Computed values

We ran PBE on GaAlO3 (space group R32) (at 2.5 GPa) and found that its volumetric change is -1.134 %.

We ran r2SCAN on the Mo-Ru compound MoRu (space group P-6m2, no. 187) (under an applied pressure of 5 GPa) and found that its volumetric change is -1.634 %.

We ran PBEsol on InScN2 (indium scandium nitride) (space group P3m1, no. 156) (under an applied pressure of 6 GPa) and found that its volumetric change is -4.145 %.

We ran rev-vdW-DF2 on CdSnS2 (cadmium tin sulfide) (space group P4mm, no. 99) (under an applied pressure of 1 GPa) and found that its volumetric change is -4.062 %.

We ran PBEsol on Ni2AsSb (space group P-6m2, no. 187) (under an applied pressure of 8 GPa) and found that its volumetric change is -4.909 %.

We ran PBE on beta-cristobalite silica (space group I-42d, no. 122) (under an applied pressure of 5 GPa) and found that its volumetric change is -15.85 %.

When 2H-tungsten diselenide (under an applied pressure of 6 GPa) is calculated with PBE+D3(BJ), the volumetric change is -7.888 %.

We ran PBEsol on Fe2SSe (space group P-6m2) (at 4 GPa) and found that its volumetric change is -2.069 %.

We ran PBE on CaHfO2S (space group P4/mmm, no. 123) (under an applied pressure of 9 GPa) and found that its volumetric change is -6.563 %.

We ran PBE on KNi2PBr (space group I4mm, no. 107) (under an applied pressure of 3 GPa) and found that its volumetric change is -6.208 %.

We ran PBE+D3(BJ) on 1T-SnSe2 (space group P-3m1) (at 4 GPa) and found that its volumetric change is -8.569 %.

We ran PBEsol on LiBi (space group P4/mmm) (at 2 GPa) and found that its volumetric change is -4.693 %.

When the Ni-Cu-In compound NiCu7In4 (space group P-3m1, no. 164) (under an applied pressure of 4 GPa) is calculated with r2SCAN, the volumetric change is -3.026 %.

We ran PBE on PbHfO2S (space group P4/mmm, no. 123) (under an applied pressure of 10 GPa) and found that its volumetric change is -7.306 %.

When W2MoO9 (tungsten molybdenum oxide) (space group P4/mmm, no. 123) (under an applied pressure of 2 GPa) is calculated with r2SCAN, the volumetric change is -0.794 %.

We ran PBE on RbInZr2O6 (rubidium indium zirconium oxide) (space group I-42m, no. 121) (under an applied pressure of 6 GPa) and found that its volumetric change is -3.713 %.